Simulation summary

Calculations on C2H5N9O (P2_1/c, #14) with r2SCAN+rVV10 yield an electrons per atom (filled shells, N 2p) of 3.2 and a band centre from the valence band top (filled shells, N 2p) of -4.70 eV.